Relaxed structures from a DFT study of a Si dangling bond (backed by three Si) near the interface of HfO2 on Si(001)

They can include metastable forms and reference structures, such as a clean host or a free molecule. Learned potentials proposed many of the starting structures, and made any amorphous part.

A reaction's end (H4Hf39O90Si104), relaxed in r2SCAN:
237
Lattice="10.8885 0 0 0 10.8885 0 -0.3885 -0.5417 31.6355" pbc="T T T"
O 1.345 9.343 0.151
O 1.213 4.148 0.257
Si 7.648 8.371 0.367
Si 0.172 10.469 0.401
Si 5.371 10.705 0.421
Si 2.416 3.06 0.538
Si -0.006 5.178 0.649
Si 7.464 3.167 0.726
Si 5.844 4.961 0.719
Si 2.407 8.211 0.679
Si 1.25 1.302 1.677
Si 9.339 9.461 1.686
Si 6.556 1.324 1.834
Si 9.323 4.009 1.922
Si 3.992 4.089 1.922
Si 6.715 6.782 1.887
Si 3.946 9.489 1.873
Si 1.159 6.736 1.962
Si 8.032 -0.033 3.105
Si 10.746 2.59 3.147
Si 2.571 0.004 3.174
Si 5.303 8.112 3.223
Si 10.647 8.139 3.197
Si 5.239 2.644 3.279
Si 2.607 5.429 3.267
Si 8.073 5.459 3.29
Si 9.377 1.286 4.54
Si 1.216 4.002 4.53
Si 1.179 9.508 4.519
Si 6.689 9.501 4.526
Si 3.899 1.301 4.627
Si 6.652 4.049 4.572
Si 3.936 6.789 4.619
Si 9.407 6.789 4.653
Si 5.317 -0.057 5.921
Si 10.724 -0.051 5.926
Si 8.03 2.674 5.907
Si 10.785 5.386 5.93
Si 2.545 8.152 5.919
Si 8.014 8.155 5.946
Si 2.552 2.682 5.954
Si 5.295 5.402 5.953
Si 1.191 1.316 7.292
Si 6.669 1.314 7.292
Si 3.93 4.04 7.317
Si 9.397 4.035 7.269
Si 1.233 6.758 7.311
Si 6.662 6.78 7.292
Si 3.939 9.482 7.275
Si 9.38 9.489 7.32
Si 2.58 -0.042 8.62
Si 8.045 5.413 8.616
Si 8.021 -0.04 8.683
Si 5.306 2.671 8.662
Si 10.743 2.689 8.654
Si 2.589 5.405 8.695
Si 5.288 8.12 8.65
Si 10.743 8.116 8.668
Si 3.917 1.3 10.008
Si 9.397 1.338 10.024
Si 1.212 4.028 10.047
Si 6.692 4.068 9.98
Si 9.388 6.739 10.027
Si 3.97 6.762 10.048
Si 1.246 9.488 9.998
Si 6.637 9.474 10.032
Si 5.256 -0.052 11.386
Si -0.095 -0.02 11.352
Si 2.577 2.648 11.4
Si 8.054 2.741 11.355
Si -0.131 5.403 11.415
Si 5.343 5.379 11.388
Si 2.599 8.138 11.377
Si 7.988 8.073 11.373
Si 6.615 1.412 12.629
Si 9.405 9.473 12.605
Si 3.969 4.006 12.724
Si 1.281 6.76 12.742
Si 1.232 1.304 12.818
Si 9.405 4.051 12.806
Si 6.668 6.71 12.818
Si 3.918 9.472 12.805
Si 8.024 0.028 13.805
Si -0.127 8.154 13.997
Si 5.31 2.684 14.139
Si 2.686 5.391 14.093
Si 5.248 8.053 14.147
Si 2.57 -0.063 14.227
Si -0.082 2.726 14.186
Si 8.051 5.366 14.229
Si 6.719 9.569 15.145
Si 9.28 1.303 15.294
Si 9.549 6.756 15.431
Si 1.347 4.108 15.542
Si 1.213 9.357 15.52
Si 3.996 1.295 15.574
Si 6.633 4.012 15.617
Si 3.907 6.722 15.629
Si 8.183 8.338 16.416
Si 10.391 10.595 16.548
Si 5.593 -0.03 16.736
Si 7.721 2.271 16.784
Si 0.449 5.929 16.761
Si 2.945 2.964 16.899
Si 2.118 7.656 16.888
Si 5.156 5.213 17.081
O 9.224 9.491 17.204
O 6.681 1.078 17.336
O 7.064 7.655 17.347
O 4.061 4.018 17.596
O 10.596 0.462 18.013
H 8.42 2.812 17.976
O 5.032 9.874 17.963
O -0.003 5.424 18.242
O 2.382 2.336 18.313
O 5.733 5.795 18.516
H 3.146 7.738 18.621
Hf 6.004 8.034 18.978
Hf 9.237 10.258 19.281
Hf 0.976 1.433 19.445
O 7.7 9.034 19.41
O 3.786 7.863 19.474
O 1.657 10.327 19.537
Hf 3.666 10.115 19.673
O 10.572 2.876 19.802
O 8.087 0.918 19.879
O 4.344 1.096 19.905
O 8.57 6.193 19.852
O 5.963 3.038 20.034
Hf 10.109 4.898 19.964
Hf 3.931 3.196 20.185
O 10.091 8.775 20.305
Hf 6.805 4.984 20.418
O 2.452 4.568 20.489
O 8.486 3.808 20.634
O 5.424 9.7 20.594
O 6.489 7.161 20.707
O 10.475 0.408 20.775
Hf 6.262 0.887 20.776
O 4.788 5.078 21.037
O 2.075 1.975 21.069
Hf 3.26 6.57 21.188
Hf 8.358 7.867 21.154
Hf 9.194 2.045 21.364
Hf 0.844 9.612 21.466
O 0.337 5.306 21.556
O 1.492 7.673 21.587
O 2.944 10.103 21.611
O 7.538 9.965 21.893
O 7.295 1.965 22.169
O 4.026 2.899 22.234
Hf 1.631 3.805 22.286
O 4.386 7.685 22.258
O 9.118 6.381 22.417
O 6.879 4.985 22.471
O 5.223 0.484 22.627
O -0.248 2.843 22.566
Hf 3.177 0.891 22.746
Hf 5.654 9.134 22.744
O 3.013 5.442 22.941
O 10.153 8.77 22.85
Hf 0.136 6.792 23.012
Hf 5.016 4.532 23.219
O 7.383 7.993 23.216
O 1.062 -0.224 23.251
O 9.19 0.786 23.4
O 2.013 2.276 23.688
Hf 8.582 9.773 23.711
Hf 7.814 6.033 24.009
Hf 0.181 1.487 24.093
Hf 6.78 1.506 24.084
O 0.844 5.057 24.067
O 6.024 3.278 24.374
O 1.629 7.739 24.351
O 6.63 10.376 24.448
O 3.288 -0.235 24.485
O 5.703 6.016 24.502
O 4.932 8.601 24.735
O 9.917 6.678 24.841
Hf 2.598 5.992 24.969
O 3.662 4.245 25.097
O 8.527 4.448 25.209
Hf 1.648 9.589 25.27
O 0.225 2.873 25.541
O 5.103 1.377 25.574
O 8.842 9.639 25.695
O 0.713 0.414 25.793
O 7.98 1.532 25.761
Hf 10.494 4.82 25.771
O 7.628 7.078 25.823
Hf 4.781 10.302 25.878
Hf 5.651 7.278 26.094
Hf 4.349 3.001 26.441
O 3.642 6.842 26.498
O 1.393 5.667 26.559
Hf 9.391 7.793 26.569
O 0.331 8.726 26.725
Hf 7.775 3.307 26.839
O 3.048 9.505 26.778
O 5.917 4.2 26.892
O 6.205 9.213 27.04
Hf 7.996 -0.115 27.309
Hf 0.458 1.844 27.365
O 2.479 2.715 27.359
O 9.754 3.402 27.354
O 9.869 6.014 27.51
O 4.482 0.352 27.93
O 9.804 0.513 27.867
O 7.082 1.718 28.014
Hf 2.32 6.681 28.135
O 6.103 6.747 28.104
O 8.88 8.919 28.21
O 1.422 0.236 28.544
O 7.81 4.342 28.736
O 3.657 5.299 28.696
Hf -0.08 9.738 28.691
O 4.718 2.966 28.761
Hf 3.117 9.947 28.8
Hf 5.841 4.905 28.881
Hf 10.061 4.644 29.024
O 1.631 8.481 28.993
O 0.502 2.991 29.098
O 6.921 -0.43 29.178
Hf 2.475 3.636 29.177
O 1.177 5.386 29.19
O 4.366 8.454 29.234
Hf 6.353 8.489 29.18
Hf 5.624 1.181 29.281
O 7.488 7.352 30.47
O 10.215 10.239 30.52
O 4.434 -0.031 30.643
O 2.778 2.415 30.731
O 5.367 4.86 30.798
H 7.276 2.288 30.878
O 9.767 5.113 30.924
H 2.667 6.995 31.153
O 6.095 9.011 31.558

A reaction's end (H4Hf39O90Si104), relaxed in r2SCAN:
237
Lattice="10.8885 0 0 0 10.8885 0 -0.3885 -0.5417 31.6355" pbc="T T T"
O 1.335 9.352 0.149
O 1.201 4.148 0.26
Si 7.637 8.375 0.378
Si 0.164 10.481 0.398
Si 5.353 10.699 0.424
Si 2.414 3.072 0.537
Si 10.878 5.186 0.649
Si 7.449 3.176 0.728
Si 5.832 4.971 0.721
Si 2.393 8.219 0.685
Si 1.241 1.314 1.675
Si 9.326 9.477 1.685
Si 6.536 1.332 1.831
Si 9.309 4.024 1.919
Si 3.978 4.106 1.925
Si 6.698 6.792 1.895
Si 3.928 9.497 1.882
Si 1.144 6.746 1.967
Si 8.016 -0.02 3.105
Si 10.732 2.604 3.145
Si 2.554 0.017 3.177
Si 5.288 8.124 3.231
Si 10.63 8.153 3.197
Si 5.223 2.656 3.278
Si 2.592 5.444 3.272
Si 8.058 5.47 3.293
Si 9.359 1.304 4.54
Si 1.197 4.018 4.533
Si 1.159 9.524 4.52
Si 6.672 9.518 4.529
Si 3.88 1.317 4.629
Si 6.634 4.062 4.572
Si 3.917 6.805 4.627
Si 9.388 6.806 4.654
Si 5.298 -0.039 5.923
Si 10.704 -0.034 5.927
Si 8.011 2.69 5.909
Si 10.765 5.404 5.932
Si 2.522 8.172 5.922
Si 7.995 8.171 5.948
Si 2.533 2.699 5.957
Si 5.277 5.417 5.955
Si 1.169 1.335 7.293
Si 6.647 1.334 7.295
Si 3.909 4.058 7.321
Si 9.375 4.056 7.271
Si 1.209 6.779 7.315
Si 6.641 6.799 7.294
Si 3.914 9.505 7.277
Si 9.358 9.508 7.323
Si 2.558 -0.016 8.626
Si 8.023 5.435 8.621
Si 5.259 8.139 8.647
Si 7.997 -0.02 8.684
Si 5.285 2.692 8.669
Si 10.72 2.709 8.653
Si 2.566 5.426 8.696
Si 10.719 8.137 8.674
Si 3.891 1.329 10.02
Si 9.373 1.36 10.022
Si 1.187 4.052 10.045
Si 6.668 4.092 9.987
Si 9.359 6.764 10.035
Si 1.223 9.512 10
Si 6.602 9.496 10.025
Si 3.946 6.783 10.05
Si -0.118 0.008 11.351
Si 5.229 -0.033 11.39
Si 2.552 2.688 11.41
Si 8.031 2.763 11.356
Si 5.316 5.404 11.396
Si 10.735 5.423 11.417
Si 7.942 8.098 11.369
Si 2.574 8.161 11.377
Si 6.588 1.437 12.628
Si 9.36 9.504 12.583
Si 3.939 4.049 12.748
Si 1.258 6.782 12.741
Si 1.206 1.339 12.818
Si 9.379 4.074 12.809
Si 6.629 6.739 12.832
Si 3.889 9.492 12.81
Si 8.004 0.061 13.805
Si 10.705 8.17 13.955
Si 5.279 2.701 14.139
Si 2.669 5.452 14.131
Si 2.536 -0.036 14.217
Si -0.099 2.762 14.197
Si 8.022 5.39 14.227
Si 5.207 8.078 14.176
Si 6.7 9.596 15.137
Si 9.255 1.343 15.302
Si 9.53 6.774 15.42
Si 1.152 9.367 15.452
Si 3.977 1.301 15.579
Si 6.598 4.038 15.608
Si 1.331 4.15 15.556
Si 3.857 6.792 15.713
Si 8.144 8.337 16.396
Si 10.347 10.601 16.522
Si 5.598 -0.012 16.742
Si 7.695 2.311 16.785
Si 0.437 5.983 16.772
Si 2.931 2.978 16.889
Si 2.044 7.77 16.936
Si 5.137 5.224 17.1
O 9.179 9.501 17.193
O 6.67 1.111 17.345
O 7.026 7.615 17.299
O 4.055 4.012 17.622
O 10.61 0.409 18.015
H 8.391 2.856 17.98
O 5.087 9.873 17.97
O -0.018 5.445 18.243
O 2.361 2.335 18.295
O 5.764 5.749 18.539
H 1.459 9.51 18.577
Hf 6.008 7.937 18.98
O 1.655 10.115 19.34
Hf 9.204 10.223 19.276
Hf 0.95 1.452 19.428
O 7.706 8.968 19.396
O 3.951 7.878 19.571
O 10.563 2.856 19.732
Hf 3.773 9.969 19.665
O 8.554 6.152 19.843
O 8.091 0.892 19.9
O 4.328 1.065 19.884
Hf 10.104 4.887 19.957
O 5.965 3.008 20.05
Hf 3.914 3.177 20.139
O 10.097 8.752 20.297
Hf 6.826 4.954 20.445
O 2.474 4.569 20.469
O 10.539 0.371 20.747
O 8.508 3.768 20.661
O 5.487 9.75 20.65
Hf 6.233 0.943 20.764
O 6.506 7.134 20.758
O 2.074 1.98 21.021
O 4.808 5.074 21.039
Hf 3.335 6.627 21.119
Hf 8.363 7.853 21.18
Hf 9.206 2.006 21.384
O 0.346 5.268 21.541
Hf 0.787 9.541 21.518
O 2.817 10.172 21.488
O 1.507 7.641 21.572
O 7.647 9.869 21.88
O 7.315 1.942 22.196
O 4.013 2.893 22.203
Hf 1.679 3.811 22.27
O 4.369 7.733 22.319
O 9.133 6.342 22.41
O -0.209 2.813 22.534
O 6.891 4.928 22.494
O 5.227 0.485 22.622
Hf 3.187 0.87 22.709
Hf 5.715 9.11 22.759
O 3.036 5.452 22.922
O 10.183 8.721 22.856
Hf 0.158 6.737 23.004
Hf 4.999 4.529 23.204
O 1.053 -0.273 23.285
O 7.419 7.954 23.256
O 9.242 0.76 23.375
O 2.041 2.244 23.663
Hf 8.619 9.76 23.723
Hf 7.835 5.995 24.018
Hf 0.212 1.48 24.089
Hf 6.768 1.494 24.105
O 0.871 5.031 24.058
O 1.632 7.727 24.335
O 3.318 -0.284 24.441
O 5.937 3.239 24.401
O 6.678 10.358 24.4
O 5.724 5.99 24.503
O 9.937 6.646 24.837
O 4.99 8.584 24.756
Hf 2.623 6.003 24.951
O 3.651 4.244 25.079
O 8.55 4.408 25.213
Hf 1.656 9.577 25.255
O 0.258 2.862 25.535
O 5.124 1.32 25.597
O 8.853 9.613 25.708
O 0.747 0.411 25.796
O 7.99 1.515 25.755
Hf 10.525 4.804 25.774
O 7.661 7.03 25.842
Hf 4.772 10.262 25.896
Hf 5.689 7.248 26.099
Hf 4.398 3.003 26.387
O 1.42 5.672 26.548
O 3.67 6.841 26.486
Hf 9.417 7.769 26.575
O 0.347 8.716 26.713
O 3.048 9.505 26.778
Hf 7.816 3.284 26.865
O 5.957 4.186 26.89
O 6.231 9.196 27.047
Hf 8.014 -0.144 27.322
O 2.527 2.695 27.336
Hf 0.497 1.828 27.362
O 9.795 3.386 27.359
O 9.902 5.993 27.514
O 4.505 0.313 27.947
O 9.828 0.5 27.855
O 7.107 1.69 28.02
Hf 2.362 6.677 28.128
O 6.132 6.728 28.113
O 8.909 8.9 28.215
O 1.442 0.226 28.552
O 7.84 4.316 28.745
O 3.698 5.284 28.669
Hf -0.064 9.726 28.694
O 4.752 2.946 28.763
Hf 3.127 9.938 28.82
Hf 5.871 4.884 28.886
Hf 10.119 4.63 29.028
O 1.638 8.469 28.991
O 0.552 2.978 29.091
O 6.94 -0.455 29.193
Hf 2.529 3.618 29.154
O 1.224 5.372 29.181
O 4.356 8.41 29.214
Hf 6.347 8.471 29.187
Hf 5.644 1.161 29.284
O 7.484 7.35 30.484
O 10.216 10.249 30.513
O 4.417 -0.058 30.632
O 2.794 2.427 30.739
O 5.368 4.865 30.797
H 7.261 2.299 30.879
O 9.785 5.125 30.913
H 2.659 7.002 31.163
O 6.075 9.004 31.562

A reaction's end (H4Hf39O90Si104), relaxed in HSE06:
237
Lattice="10.8885 0 0 0 10.8885 0 -0.3885 -0.5417 31.6355" pbc="T T T"
O 1.349 9.353 0.179
O 1.205 4.145 0.294
Si 7.645 8.386 0.39
Si 0.176 10.476 0.413
Si 5.381 10.719 0.445
Si 2.411 3.065 0.564
Si 5.847 4.963 0.74
Si -0.009 5.181 0.665
Si 2.406 8.223 0.712
Si 7.462 3.175 0.77
Si 1.245 1.308 1.698
Si 9.341 9.471 1.703
Si 6.555 1.331 1.87
Si 9.322 4.022 1.947
Si 3.991 4.094 1.94
Si 6.71 6.792 1.902
Si 3.948 9.504 1.894
Si 1.153 6.741 1.98
Si 8.036 -0.027 3.126
Si 2.569 0.013 3.191
Si 10.743 2.597 3.164
Si 5.3 8.121 3.239
Si 10.643 8.146 3.211
Si 5.234 2.652 3.299
Si 2.604 5.436 3.28
Si 8.067 5.471 3.305
Si 1.214 4.008 4.542
Si 1.176 9.514 4.529
Si 6.688 9.506 4.539
Si 3.894 1.309 4.644
Si 9.376 1.294 4.556
Si 6.648 4.058 4.582
Si 3.932 6.796 4.63
Si 9.402 6.798 4.667
Si 5.314 -0.052 5.928
Si 10.722 -0.046 5.935
Si 8.025 2.681 5.914
Si 10.781 5.391 5.936
Si 2.54 8.158 5.926
Si 2.547 2.689 5.966
Si 5.291 5.409 5.96
Si 8.009 8.162 5.957
Si 1.187 1.321 7.298
Si 6.665 1.32 7.296
Si 3.927 4.046 7.323
Si 9.393 4.04 7.272
Si 1.229 6.763 7.315
Si 6.657 6.785 7.297
Si 3.935 9.486 7.278
Si 9.376 9.495 7.326
Si 2.576 -0.038 8.62
Si 8.04 5.417 8.615
Si 8.015 -0.034 8.684
Si 5.302 2.675 8.663
Si 10.736 2.693 8.654
Si 2.584 5.41 8.696
Si 5.282 8.125 8.65
Si 10.738 8.12 8.668
Si 3.912 1.303 10.004
Si 9.391 1.342 10.021
Si 1.207 4.032 10.042
Si 6.688 4.071 9.976
Si 9.382 6.742 10.023
Si 3.965 6.766 10.046
Si 1.241 9.491 9.994
Si 6.63 9.478 10.027
Si -0.102 -0.017 11.343
Si 8.049 2.745 11.349
Si 5.25 -0.05 11.38
Si 2.569 2.649 11.39
Si -0.136 5.405 11.408
Si 5.337 5.382 11.38
Si 2.593 8.142 11.369
Si 7.979 8.075 11.362
Si 6.609 1.415 12.617
Si 9.395 9.474 12.589
Si 3.962 4.006 12.709
Si 1.276 6.761 12.729
Si 1.225 1.306 12.806
Si 9.4 4.053 12.796
Si 6.661 6.713 12.806
Si 3.911 9.474 12.795
Si 8.017 0.027 13.789
Si -0.136 8.155 13.975
Si 5.302 2.685 14.12
Si 2.679 5.391 14.075
Si 5.24 8.052 14.133
Si 2.561 -0.062 14.211
Si -0.087 2.728 14.172
Si 8.044 5.369 14.211
Si 6.711 9.569 15.129
Si 9.276 1.302 15.274
Si 9.543 6.76 15.409
Si 1.343 4.111 15.523
Si 1.202 9.352 15.493
Si 3.989 1.297 15.552
Si 6.622 4.017 15.592
Si 3.895 6.721 15.608
Si 8.181 8.345 16.397
Si 10.386 10.593 16.532
Si 5.583 -0.027 16.717
Si 7.71 2.273 16.747
Si 0.441 5.931 16.737
Si 2.942 2.966 16.878
Si 2.108 7.657 16.862
Si 5.149 5.216 17.06
O 9.219 9.496 17.189
O 6.671 1.085 17.299
O 7.068 7.672 17.337
O 4.058 4.02 17.566
H 8.407 2.807 17.943
O 10.601 0.452 17.999
O 5.03 9.888 17.955
O -0.018 5.426 18.215
O 2.379 2.332 18.286
O 5.729 5.797 18.492
H 3.176 7.728 18.641
Hf 6.014 8.037 18.967
Hf 9.243 10.255 19.269
Hf 0.982 1.432 19.429
O 7.71 9.025 19.413
O 3.789 7.866 19.469
O 1.665 10.334 19.532
Hf 3.672 10.123 19.672
O 10.577 2.874 19.796
O 8.089 0.905 19.88
O 4.348 1.099 19.917
Hf 10.115 4.894 19.945
O 8.579 6.188 19.864
O 5.962 3.036 20.054
Hf 3.934 3.198 20.201
O 10.091 8.781 20.306
Hf 6.808 4.983 20.423
O 2.458 4.575 20.497
O 8.493 3.805 20.616
O 5.428 9.702 20.586
O 6.495 7.153 20.689
O 10.481 0.41 20.757
Hf 6.265 0.885 20.783
O 4.791 5.077 21.041
O 2.082 1.986 21.053
Hf 3.261 6.567 21.195
Hf 8.359 7.863 21.151
Hf 9.2 2.045 21.348
O 0.332 5.302 21.549
Hf 0.843 9.611 21.459
O 1.492 7.672 21.588
O 2.941 10.108 21.603
O 7.531 9.957 21.9
O 7.31 1.951 22.172
O 4.018 2.904 22.241
Hf 1.626 3.804 22.283
O 4.39 7.689 22.25
O 9.12 6.387 22.426
O 6.882 4.985 22.472
O 5.223 0.485 22.626
O -0.247 2.833 22.559
Hf 3.173 0.89 22.741
Hf 5.655 9.134 22.747
O 10.156 8.769 22.849
O 3.016 5.446 22.943
Hf 0.135 6.791 23.011
O 1.07 -0.224 23.245
Hf 5.019 4.533 23.223
O 7.383 7.989 23.213
O 9.201 0.772 23.404
O 2.008 2.272 23.676
Hf 8.58 9.766 23.71
Hf 7.817 6.03 24.014
Hf 0.181 1.483 24.088
Hf 6.775 1.504 24.086
O 0.847 5.058 24.066
O 6.018 3.271 24.367
O 1.627 7.733 24.354
O 6.629 10.374 24.445
O 3.295 -0.242 24.479
O 5.715 6.011 24.507
O 4.942 8.593 24.74
O 9.918 6.667 24.843
Hf 2.595 5.988 24.969
O 3.67 4.249 25.097
O 8.53 4.443 25.219
Hf 1.653 9.589 25.264
O 0.223 2.864 25.54
O 5.101 1.374 25.581
O 8.837 9.627 25.695
O 0.722 0.414 25.785
O 7.969 1.525 25.765
Hf 10.495 4.813 25.774
O 7.633 7.073 25.826
Hf 4.788 10.296 25.875
Hf 5.658 7.271 26.102
Hf 4.349 3 26.442
O 3.642 6.834 26.498
O 1.397 5.66 26.559
Hf 9.4 7.787 26.567
O 0.33 8.732 26.718
O 3.055 9.506 26.769
Hf 7.784 3.298 26.853
O 5.923 4.178 26.905
O 6.201 9.197 27.043
Hf 8.008 -0.124 27.314
Hf 0.469 1.837 27.362
O 2.487 2.708 27.364
O 9.766 3.402 27.356
O 9.881 6.008 27.511
O 4.497 0.334 27.934
O 9.818 0.504 27.865
O 7.106 1.706 28.031
Hf 2.324 6.66 28.134
O 6.1 6.736 28.117
O 8.897 8.917 28.207
O 1.43 0.224 28.541
O 7.816 4.335 28.737
O 3.662 5.28 28.699
Hf -0.073 9.733 28.694
O 4.723 2.947 28.77
Hf 3.121 9.936 28.782
Hf 5.841 4.887 28.893
Hf 10.07 4.636 29.028
O 1.64 8.467 28.976
O 0.51 2.984 29.092
O 6.931 -0.446 29.171
Hf 2.479 3.621 29.188
O 1.188 5.369 29.192
Hf 6.353 8.482 29.187
Hf 5.638 1.164 29.283
O 4.373 8.463 29.252
O 7.481 7.368 30.495
O 10.234 10.234 30.528
O 4.467 -0.01 30.666
O 2.763 2.423 30.756
O 5.382 4.835 30.812
H 7.278 2.291 30.925
O 9.781 5.101 30.929
H 2.667 7.008 31.188
O 6.101 9.026 31.591
